Relaxed structures from a DFT study of these cases:
- an O vacancy with added N near the interface of orthorhombic HfO2(100) on amorphous SiO2
- an O vacancy near the interface of orthorhombic HfO2(100) on amorphous SiO2

They can include metastable forms and reference structures, such as a clean host or a free molecule. Learned potentials proposed many of the starting structures, and made any amorphous part.

A periodic cell (Hf50NO173Si37, charge +1), relaxed in HSE06:
261
Lattice="11.2608 0 0 0.0512 11.2991 0 0 0 25.829" pbc="T T T"
O 9.639 7.972 0.011
O 11.164 10.221 0.033
O 6.711 1.077 0.152
O 2.865 6.008 0.164
O 4.931 7.645 0.219
O 9.269 1.91 0.303
O 0.329 6.759 0.327
O 7.232 8.842 0.269
O 4.861 4.139 0.431
O 2.443 10.915 0.383
Hf 2.4 1.83 0.935
Hf 9.073 4.113 0.948
Hf 1.082 4.95 0.938
Hf 3.541 9.287 1.074
Hf 11.249 8.571 1.182
Hf 4.616 5.874 1.278
Hf 6.803 10.682 1.254
Hf 10.424 0.605 1.425
Hf 5.88 2.788 1.356
Hf 8.192 7.378 1.401
O 4.221 1.599 1.789
O 10.863 3.702 1.849
O 8.754 10.703 1.756
O 6.549 6.185 1.881
O 1.849 8.429 1.899
O 0.941 1.091 2.446
O 7.672 3.322 2.424
O 2.016 3.391 2.432
O 5.319 10.057 2.409
O 8.854 5.59 2.578
O 4.151 7.885 2.645
O 9.886 7.904 2.552
O 6.465 1.014 2.726
O 3.226 5.568 2.661
O 10.995 10.188 2.672
O 0.726 6.119 2.946
O 5.298 3.986 3.042
O 7.48 8.634 2.996
O 3.019 10.684 3.026
O 9.771 1.618 3.113
Hf 4.593 0.508 3.592
Hf 0.263 2.834 3.599
Hf 7.031 5.092 3.634
Hf 2.414 7.294 3.599
Hf 9.236 9.659 3.698
Hf 7.924 1.807 4.01
Hf 3.423 4.053 4.001
Hf 10.269 6.277 4.002
Hf 5.631 8.557 3.958
Hf 1.263 10.833 3.969
O 3.495 1.961 4.473
O 10.311 4.224 4.523
O 5.808 6.502 4.484
O 1.257 8.751 4.51
O 8.075 11.056 4.539
O 0.518 1.282 5.018
O 9.535 8.075 5.045
O 5.05 10.32 5.032
O 7.281 3.556 5.053
O 2.744 5.801 5.106
O 1.675 3.532 5.212
O 8.439 5.806 5.201
O 3.928 8.051 5.248
O 6.164 1.295 5.314
O 10.674 10.338 5.252
O 4.66 4.249 5.718
O 0.176 6.515 5.721
O 6.923 8.795 5.691
O 2.46 11.044 5.716
O 9.136 2.024 5.755
Hf 0.072 8.597 6.242
Hf 2.301 1.788 6.254
Hf 9.075 4.073 6.268
Hf 4.56 6.316 6.25
Hf 6.831 10.85 6.263
Hf 10.322 0.627 6.59
Hf 5.841 2.87 6.641
Hf 1.359 5.11 6.628
Hf 8.093 7.395 6.57
Hf 3.641 9.641 6.601
O 6.404 6.212 7.108
O 4.114 1.745 7.206
O 10.898 3.966 7.17
O 1.901 8.547 7.153
O 8.637 10.8 7.179
O 0.828 1.135 7.582
O 9.862 7.936 7.628
O 7.614 3.429 7.699
O 3.14 5.643 7.664
O 5.405 10.204 7.68
O 8.763 5.669 7.821
O 4.259 7.945 7.844
O 10.991 10.169 7.816
O 1.988 3.38 7.909
O 6.493 1.157 7.951
O 0.768 6.258 8.329
O 7.506 8.527 8.333
O 3.074 10.796 8.344
O 9.744 1.749 8.42
O 5.253 3.961 8.407
Hf 2.482 7.392 8.838
Hf 4.715 0.641 8.93
Hf 0.187 2.884 8.913
Hf 6.933 5.2 8.873
Hf 9.197 9.695 8.857
Hf 1.223 10.809 9.112
Hf 10.182 6.417 9.171
Hf 7.905 1.909 9.31
Hf 3.431 4.032 9.305
Hf 5.693 8.66 9.255
O 5.698 6.598 9.674
O 1.278 8.754 9.735
O 10.345 4.373 9.855
O 3.553 1.974 9.983
O 8.236 11.2 9.962
O 0.621 1.24 10.093
O 2.741 5.808 10.216
O 9.566 8.139 10.212
O 5.031 10.413 10.328
O 7.285 3.691 10.369
O 8.401 5.937 10.364
O 10.681 10.347 10.366
O 3.862 8.155 10.503
O 6.172 1.429 10.584
O 1.622 3.519 10.584
O 6.95 8.936 10.945
O 4.657 4.299 11.028
O 0.116 6.636 11.014
O 2.298 10.902 10.976
O 9.109 2.193 11.125
Hf 4.459 6.371 11.424
Hf 2.168 1.582 11.469
Hf 9.008 4.249 11.47
Hf 0.144 8.701 11.463
Hf 6.757 10.936 11.649
Hf 9.958 0.425 11.673
Hf 1.211 5.212 11.789
Hf 8.184 7.516 11.787
Hf 5.909 3.036 12.045
Hf 3.573 9.637 11.966
O 6.383 6.295 12.127
O 10.819 3.948 12.473
O 0.289 1.458 12.603
N 1.927 8.582 12.591
O 8.446 11.069 12.598
O 2.971 5.794 12.749
O 9.822 8.178 12.812
O 3.445 0.828 12.911
O 8.781 5.77 12.945
O 10.919 10.287 12.972
O 6.079 1.251 13.071
O 4.636 7.673 13.135
O 5.209 10.318 13.12
O 1.898 3.227 13.225
O 7.47 3.772 13.178
Si 0.278 2.852 13.398
O 4.506 3.312 13.505
Si 6.107 7.162 13.547
O 7.292 8.205 13.509
O 0.795 5.774 13.727
O 2.279 9.543 13.707
Si 4.804 0.503 13.751
Si 10.196 9.24 13.995
Si 7.828 5.114 14.11
Si 2.274 6.059 14.248
Si 3.162 3.451 14.342
O 6.485 5.946 14.587
O 10.969 2.702 14.847
O 0.136 8.546 14.831
O 2.929 4.848 15.097
Si 1.705 8.751 15.061
O 9.098 9.599 15.115
O 2.499 7.364 15.158
O 4.745 0.666 15.372
O 2.83 2.306 15.435
O 8.712 4.958 15.443
O 0.336 0.329 15.931
Si 10.975 1.787 16.178
Si 4.075 1.816 16.343
O 9.436 7.343 16.43
O 1.824 9.582 16.442
O 4.994 3.159 16.49
O 9.428 1.579 16.578
Si 9.173 8.934 16.611
Si 9.365 5.758 16.705
O 10.766 5.027 17.061
Si 0.593 10.466 17.055
O 0.508 2.628 17.3
O 7.425 3.097 17.258
O 10.472 9.634 17.315
O 7.779 9.172 17.436
Si 5.972 3.607 17.703
O 3.654 1.375 17.843
Si 8.608 2.187 17.828
Si 11.012 3.809 18.114
O 6.027 5.178 18.114
O 8.558 5.549 18.067
O 1.002 11.199 18.435
O 7.961 0.983 18.672
O 9.649 3.105 18.67
Si 7.064 8.918 18.897
O 5.504 2.772 18.998
Si 7.278 5.81 18.975
O 5.45 9.059 19.172
Si 4.222 1.848 19.31
O 0.641 4.29 19.341
O 7.291 7.378 19.274
O 1.243 6.866 19.662
Si 8.44 0.101 19.935
O 7.793 9.948 19.909
Si 0.353 10.902 19.894
O 10.075 11.288 19.874
O 4.705 0.547 20.105
O 0.5 9.322 20.057
O 3.258 2.652 20.349
O 7.417 5.056 20.386
Si 1.144 5.407 20.357
O 3.051 8.697 20.359
Si 1.519 8.199 20.543
Si 4.655 8.771 20.579
O 2.621 5.088 20.887
O 0.993 0.415 21.091
O 5.061 4.318 21.201
O 8.075 0.895 21.269
O 5.161 7.425 21.325
Si 3.542 3.887 21.397
Si 4.682 0.181 21.685
Si 6.561 4.603 21.673
O 0.177 5.492 21.656
O 5.013 9.904 21.68
O 1.064 7.91 22.072
O 7.229 3.255 22.234
O 3.264 0.476 22.338
Si 7.267 1.661 22.399
Si 1.684 0.653 22.518
O 5.782 1.039 22.493
O 6.473 5.759 22.808
Si 0.442 6.6 22.812
Si 5.446 7.012 22.867
O 3.33 3.659 22.992
O 1.36 2.118 23.125
O 4.072 6.686 23.637
O 1.247 10.873 23.638
O 10.344 6.753 23.664
O 6.16 8.209 23.723
O 8.091 1.407 23.773
O 1.599 6.205 23.85
Si 2.481 2.833 24.097
Si 2.81 6.946 24.644
O 3.292 1.732 24.935
O 2.64 8.47 25.155
Si 5.864 8.673 25.221
Si 1.147 11.061 25.222
Si 7.903 1.921 25.26
Si 10.137 6.427 25.25
O 1.857 3.563 25.467
O 10.627 4.78 25.505
O 7.409 3.417 25.624
O 5.196 10.096 25.618
O 0.583 1.224 25.751
O 8.595 5.885 25.808

A periodic cell (Hf50NO173Si37, net moment 1 μB), relaxed in HSE06:
261
Lattice="11.2608 0 0 0.0512 11.2991 0 0 0 25.829" pbc="T T T"
O 9.648 7.974 0.011
O 11.168 10.222 0.039
O 6.716 1.079 0.149
O 2.877 6.01 0.162
O 4.942 7.641 0.22
O 9.275 1.914 0.299
O 0.343 6.767 0.325
O 7.242 8.848 0.265
O 4.871 4.151 0.426
O 2.448 10.918 0.387
Hf 2.398 1.838 0.947
Hf 9.077 4.12 0.954
Hf 1.092 4.96 0.957
Hf 3.549 9.292 1.083
Hf 11.252 8.574 1.193
Hf 4.62 5.876 1.294
Hf 6.807 10.686 1.26
Hf 10.424 0.612 1.434
Hf 5.881 2.795 1.356
Hf 8.196 7.382 1.403
O 4.221 1.609 1.787
O 10.867 3.705 1.849
O 8.757 10.712 1.751
O 6.555 6.192 1.882
O 1.855 8.432 1.895
O 7.669 3.328 2.422
O 2.013 3.396 2.432
O 5.311 10.059 2.398
O 0.941 1.096 2.45
O 8.856 5.595 2.574
O 4.152 7.881 2.641
O 9.885 7.909 2.554
O 6.461 1.02 2.721
O 3.209 5.57 2.66
O 10.994 10.194 2.672
O 0.72 6.126 2.945
O 5.292 4.005 3.031
O 7.477 8.647 2.983
O 3.016 10.688 3.026
O 9.768 1.626 3.112
Hf 4.591 0.516 3.598
Hf 0.26 2.842 3.61
Hf 7.032 5.099 3.642
Hf 2.416 7.301 3.61
Hf 9.238 9.664 3.708
Hf 7.92 1.811 4.017
Hf 3.42 4.061 4.013
Hf 10.266 6.281 4.014
Hf 5.632 8.562 3.959
Hf 1.26 10.839 3.978
O 3.488 1.97 4.464
O 10.302 4.227 4.52
O 5.805 6.506 4.481
O 1.249 8.755 4.503
O 8.067 11.061 4.525
O 0.512 1.29 5.02
O 9.53 8.079 5.043
O 5.046 10.324 5.016
O 7.274 3.561 5.052
O 2.739 5.808 5.113
O 1.672 3.541 5.212
O 8.434 5.81 5.196
O 3.924 8.058 5.237
O 10.673 10.344 5.247
O 6.158 1.301 5.308
O 4.653 4.254 5.72
O 0.172 6.516 5.725
O 6.919 8.799 5.675
O 2.454 11.051 5.717
O 9.129 2.026 5.753
Hf 2.295 1.798 6.267
Hf 9.064 4.074 6.28
Hf 4.55 6.327 6.263
Hf 0.069 8.603 6.253
Hf 6.821 10.858 6.266
Hf 10.324 0.635 6.602
Hf 8.077 7.4 6.579
Hf 3.635 9.646 6.602
Hf 5.829 2.871 6.657
Hf 1.355 5.115 6.65
O 6.388 6.212 7.111
O 1.908 8.528 7.133
O 4.11 1.733 7.184
O 10.896 3.964 7.16
O 8.639 10.797 7.155
O 0.832 1.138 7.588
O 9.855 7.933 7.619
O 5.39 10.212 7.641
O 7.603 3.428 7.703
O 3.139 5.652 7.684
O 8.728 5.666 7.805
O 4.264 7.949 7.828
O 10.998 10.175 7.799
O 6.496 1.159 7.947
O 1.986 3.385 7.913
O 0.765 6.24 8.346
O 7.497 8.538 8.316
O 9.744 1.734 8.417
O 5.23 3.938 8.421
O 3.067 10.777 8.367
Hf 2.501 7.403 8.848
Hf 9.185 9.711 8.846
Hf 4.722 0.644 8.94
Hf 0.188 2.881 8.931
Hf 6.902 5.197 8.898
Hf 10.152 6.384 9.147
Hf 1.22 10.793 9.139
Hf 7.904 1.923 9.328
Hf 5.681 8.673 9.27
Hf 3.405 4.029 9.357
O 5.665 6.584 9.683
O 1.206 8.723 9.659
O 10.239 4.31 9.778
O 8.227 11.215 9.938
O 3.513 1.958 9.98
O 0.635 1.233 10.097
O 9.544 8.145 10.195
O 5.132 10.436 10.241
O 2.733 5.835 10.253
O 10.66 10.348 10.323
O 7.281 3.698 10.39
O 8.363 5.949 10.361
O 3.876 8.19 10.483
O 6.159 1.454 10.587
O 1.603 3.572 10.613
O 6.964 8.92 10.942
O 4.644 4.299 11.043
O 11.151 6.502 10.997
O 9.116 2.197 11.14
O 2.246 10.821 11.088
Hf 4.422 6.4 11.448
Hf 0.07 8.614 11.384
Hf 2.163 1.57 11.499
Hf 9.03 4.264 11.464
Hf 6.724 10.929 11.633
Hf 9.961 0.413 11.659
Hf 8.187 7.522 11.804
Hf 1.265 5.381 11.866
Hf 5.898 3.042 12.08
O 6.356 6.332 12.139
N 1.906 7.946 12.122
Hf 3.376 9.478 12.216
O 10.844 4.02 12.491
O 0.273 1.49 12.596
O 8.457 11.03 12.558
O 9.852 8.14 12.847
O 3.47 0.966 12.922
O 3.121 5.66 12.898
O 10.989 10.242 12.89
O 8.757 5.781 12.95
O 5.177 10.339 13.045
O 6.097 1.244 13.081
O 4.624 7.723 13.146
O 7.46 3.781 13.198
O 1.91 3.244 13.251
Si 0.29 2.891 13.385
O 7.288 8.23 13.524
O 4.551 3.347 13.578
Si 6.096 7.196 13.553
Si 4.797 0.501 13.734
O 0.876 5.845 13.8
Si 10.324 9.221 13.981
O 2.639 9.744 14.043
Si 7.805 5.129 14.112
Si 2.366 6.05 14.348
Si 3.174 3.458 14.369
O 6.471 5.976 14.595
O 10.995 2.692 14.842
O 0.326 8.605 14.767
Si 1.889 8.842 15.13
O 9.215 9.584 15.098
O 2.907 4.803 15.225
O 2.607 7.387 15.2
O 4.772 0.639 15.364
O 2.854 2.282 15.443
O 8.696 4.972 15.446
O 0.385 0.298 15.944
Si 11.029 1.766 16.163
Si 4.102 1.784 16.333
O 9.492 7.339 16.423
O 5.034 3.119 16.496
O 9.48 1.555 16.573
Si 9.21 8.929 16.595
O 1.824 9.511 16.619
Si 9.389 5.755 16.693
O 10.784 5.007 17.035
Si 0.602 10.454 17.102
O 0.551 2.622 17.287
O 7.468 3.07 17.264
O 7.79 9.149 17.396
O 10.462 9.646 17.354
Si 6.01 3.571 17.701
O 3.687 1.354 17.845
Si 8.659 2.162 17.818
Si 11.046 3.798 18.093
O 6.063 5.146 18.103
O 8.599 5.551 18.069
O 0.95 11.259 18.465
O 8.018 0.955 18.662
O 9.692 3.086 18.664
Si 7.074 8.903 18.86
O 5.542 2.749 19.007
Si 7.304 5.794 18.96
O 7.289 7.365 19.244
O 5.463 9.056 19.158
Si 4.248 1.837 19.307
O 0.661 4.299 19.325
O 1.269 6.87 19.663
Si 8.438 0.078 19.945
O 7.803 9.922 19.881
Si 0.353 10.912 19.927
O 10.069 11.256 19.988
O 4.718 0.541 20.119
O 0.544 9.334 20.052
O 3.285 2.649 20.346
O 7.439 5.059 20.384
Si 1.158 5.409 20.351
O 3.081 8.694 20.373
Si 1.547 8.202 20.544
Si 4.685 8.772 20.576
O 2.63 5.079 20.891
O 1.007 0.429 21.111
O 5.073 4.332 21.192
O 8.01 0.874 21.258
O 5.194 7.427 21.323
Si 3.559 3.884 21.396
O 0.189 5.498 21.649
Si 4.691 0.176 21.698
Si 6.574 4.608 21.666
O 5.048 9.904 21.68
O 1.075 7.914 22.069
O 7.232 3.255 22.226
O 3.27 0.45 22.352
Si 7.252 1.662 22.406
Si 1.695 0.655 22.538
O 5.763 1.054 22.524
O 6.491 5.758 22.806
Si 0.457 6.603 22.81
Si 5.463 7.013 22.867
O 3.353 3.653 22.992
O 1.379 2.125 23.136
O 4.086 6.686 23.63
O 10.36 6.753 23.664
O 6.173 8.208 23.726
O 1.245 10.877 23.65
O 8.094 1.413 23.769
O 1.618 6.207 23.843
Si 2.5 2.841 24.109
Si 2.826 6.949 24.644
O 3.304 1.737 24.945
O 2.659 8.473 25.148
Si 5.871 8.673 25.224
Si 1.149 11.064 25.235
Si 7.908 1.925 25.261
Si 10.149 6.431 25.254
O 1.869 3.572 25.473
O 10.638 4.787 25.512
O 7.415 3.421 25.62
O 5.201 10.096 25.614
O 0.586 1.228 25.756
O 8.603 5.889 25.804

A periodic cell (Hf50NO173Si37, charge -1), relaxed in HSE06:
261
Lattice="11.2608 0 0 0.0512 11.2991 0 0 0 25.829" pbc="T T T"
O 9.648 7.973 0.013
O 11.164 10.219 0.04
O 6.714 1.077 0.145
O 2.877 6.01 0.156
O 4.942 7.637 0.219
O 9.274 1.912 0.286
O 0.347 6.772 0.319
O 7.242 8.85 0.26
O 4.873 4.156 0.415
O 2.444 10.92 0.385
Hf 2.39 1.839 0.953
Hf 9.074 4.121 0.956
Hf 1.093 4.967 0.974
Hf 3.548 9.301 1.097
Hf 11.251 8.574 1.2
Hf 4.618 5.874 1.3
Hf 6.807 10.686 1.263
Hf 10.417 0.614 1.438
Hf 5.875 2.799 1.353
Hf 8.193 7.383 1.405
O 8.756 10.717 1.744
O 4.217 1.612 1.779
O 10.864 3.703 1.845
O 6.555 6.195 1.877
O 1.855 8.431 1.89
O 0.939 1.096 2.447
O 7.664 3.327 2.414
O 2.007 3.395 2.429
O 5.304 10.056 2.389
O 8.854 5.596 2.569
O 4.149 7.875 2.638
O 9.882 7.908 2.555
O 6.454 1.02 2.715
O 3.192 5.567 2.651
O 10.99 10.196 2.669
O 0.713 6.126 2.937
O 5.284 4.018 3.017
O 7.474 8.656 2.97
O 3.012 10.686 3.012
O 9.763 1.63 3.105
Hf 4.587 0.517 3.601
Hf 0.256 2.844 3.616
Hf 7.031 5.102 3.647
Hf 2.416 7.302 3.618
Hf 9.239 9.663 3.716
Hf 7.914 1.812 4.02
Hf 3.416 4.063 4.019
Hf 10.263 6.282 4.022
Hf 5.632 8.561 3.96
Hf 1.256 10.84 3.981
O 3.482 1.974 4.45
O 10.297 4.227 4.513
O 5.803 6.506 4.473
O 1.244 8.756 4.492
O 8.064 11.063 4.513
O 0.507 1.292 5.014
O 7.267 3.562 5.045
O 9.528 8.079 5.04
O 5.043 10.321 4.998
O 2.737 5.81 5.11
O 1.667 3.544 5.206
O 8.434 5.808 5.191
O 3.923 8.056 5.226
O 10.674 10.345 5.242
O 6.154 1.3 5.299
O 9.124 2.027 5.744
O 4.649 4.254 5.713
O 0.173 6.516 5.719
O 6.921 8.798 5.658
O 2.453 11.054 5.705
Hf 2.285 1.802 6.271
Hf 9.061 4.072 6.288
Hf 4.543 6.33 6.274
Hf 0.071 8.605 6.261
Hf 6.821 10.857 6.269
Hf 10.316 0.637 6.613
Hf 8.073 7.402 6.586
Hf 3.627 9.644 6.601
Hf 5.823 2.87 6.662
Hf 1.354 5.12 6.665
O 6.385 6.205 7.102
O 1.914 8.51 7.111
O 8.637 10.793 7.146
O 4.105 1.726 7.162
O 10.896 3.963 7.152
O 0.83 1.141 7.582
O 9.861 7.928 7.609
O 5.38 10.208 7.605
O 7.6 3.423 7.696
O 3.137 5.653 7.686
O 8.722 5.665 7.798
O 4.264 7.944 7.816
O 10.995 10.183 7.791
O 6.493 1.158 7.939
O 1.987 3.383 7.904
O 7.499 8.534 8.298
O 9.74 1.735 8.407
O 5.221 3.92 8.419
O 0.762 6.229 8.354
O 3.06 10.768 8.365
Hf 4.718 0.645 8.93
Hf 0.192 2.881 8.942
Hf 6.899 5.182 8.902
Hf 2.508 7.41 8.874
Hf 9.194 9.707 8.863
Hf 10.142 6.387 9.147
Hf 1.211 10.776 9.158
Hf 7.903 1.909 9.342
Hf 5.683 8.661 9.264
Hf 3.39 4.019 9.378
O 1.172 8.723 9.592
O 5.663 6.556 9.674
O 10.217 4.3 9.759
O 8.228 11.212 9.924
O 3.498 1.942 9.974
O 0.627 1.227 10.092
O 9.524 8.138 10.18
O 5.196 10.441 10.165
O 2.736 5.831 10.256
O 10.658 10.339 10.332
O 7.276 3.69 10.391
O 8.353 5.942 10.359
O 3.913 8.182 10.46
O 6.15 1.452 10.594
O 1.592 3.578 10.601
O 6.962 8.901 10.935
O 11.102 6.483 11.002
O 9.118 2.191 11.139
O 4.636 4.285 11.051
O 2.212 10.781 11.13
Hf 4.415 6.396 11.444
Hf 0.147 8.559 11.409
Hf 2.151 1.549 11.504
Hf 9.033 4.26 11.456
Hf 6.68 10.905 11.637
Hf 9.957 0.39 11.669
Hf 8.203 7.528 11.801
Hf 1.261 5.452 11.912
Hf 5.891 3.028 12.097
O 6.349 6.34 12.136
N 1.831 7.881 12.189
Hf 3.207 9.319 12.312
O 10.84 4.037 12.483
O 8.429 11.022 12.541
O 0.271 1.51 12.59
O 3.447 1.036 12.942
O 3.122 5.673 12.926
O 8.752 5.783 12.948
O 9.857 8.149 12.855
O 10.981 10.273 12.924
O 5.109 10.336 12.991
O 6.068 1.227 13.092
O 1.919 3.265 13.248
O 7.461 3.777 13.204
O 4.606 7.712 13.166
Si 0.301 2.916 13.372
Si 6.092 7.202 13.546
O 7.276 8.242 13.517
O 4.572 3.38 13.6
Si 4.753 0.475 13.718
O 0.867 5.778 13.869
Si 10.318 9.232 13.985
Si 7.8 5.132 14.106
O 2.655 9.795 14.181
Si 3.181 3.482 14.366
Si 2.359 6.065 14.378
O 6.474 5.985 14.594
O 11.008 2.705 14.831
O 0.289 8.647 14.842
O 9.18 9.586 15.088
O 2.937 4.82 15.244
Si 1.86 8.853 15.195
O 2.567 7.39 15.26
O 4.742 0.616 15.357
O 2.852 2.304 15.444
O 8.689 4.977 15.448
O 0.383 0.303 15.95
Si 11.043 1.781 16.146
Si 4.092 1.771 16.318
O 9.466 7.349 16.442
O 5.051 3.086 16.498
O 9.492 1.579 16.558
Si 9.172 8.941 16.582
Si 9.377 5.762 16.692
O 1.769 9.495 16.707
O 10.776 5.024 17.044
Si 0.549 10.466 17.121
O 0.561 2.641 17.273
O 7.477 3.06 17.29
O 7.742 9.151 17.378
O 10.392 9.684 17.371
Si 6.01 3.548 17.706
O 3.673 1.352 17.841
Si 8.681 2.157 17.818
Si 11.053 3.807 18.086
O 6.051 5.124 18.106
O 8.587 5.542 18.07
O 0.804 0.011 18.476
O 8.067 0.928 18.651
O 9.71 3.082 18.67
Si 7.044 8.898 18.842
O 5.539 2.729 19.015
Si 7.289 5.786 18.953
O 7.257 7.359 19.223
O 5.437 9.057 19.157
Si 4.232 1.831 19.302
O 0.667 4.306 19.322
O 1.274 6.874 19.665
O 7.777 9.909 19.871
Si 0.327 10.919 19.948
Si 8.419 0.059 19.956
O 0.562 9.343 20.026
O 4.69 0.534 20.123
O 10.039 11.21 20.107
O 3.278 2.652 20.345
O 7.432 5.066 20.385
Si 1.159 5.413 20.351
O 3.079 8.695 20.401
Si 1.543 8.207 20.544
Si 4.683 8.778 20.586
O 2.628 5.082 20.895
O 1.005 0.437 21.115
O 7.936 0.874 21.238
O 5.067 4.334 21.193
O 5.2 7.433 21.326
Si 3.554 3.883 21.398
O 0.187 5.504 21.647
Si 4.675 0.18 21.703
Si 6.567 4.614 21.666
O 5.055 9.911 21.686
O 1.044 7.929 22.062
O 7.225 3.261 22.228
O 3.255 0.438 22.362
Si 7.223 1.669 22.407
Si 1.683 0.658 22.547
O 5.728 1.078 22.534
O 6.488 5.761 22.807
Si 0.449 6.61 22.809
Si 5.463 7.017 22.872
O 3.348 3.652 22.992
O 1.372 2.131 23.139
O 4.084 6.689 23.626
O 10.354 6.75 23.664
O 6.173 8.211 23.728
O 1.227 10.879 23.653
O 8.079 1.411 23.759
O 1.62 6.223 23.831
Si 2.494 2.844 24.116
Si 2.826 6.955 24.647
O 3.298 1.737 24.944
O 2.663 8.48 25.144
Si 5.867 8.674 25.229
Si 1.142 11.064 25.24
Si 7.904 1.924 25.256
Si 10.149 6.431 25.258
O 1.866 3.576 25.477
O 10.639 4.79 25.515
O 7.414 3.42 25.612
O 5.197 10.097 25.612
O 0.58 1.229 25.755
O 8.601 5.889 25.801
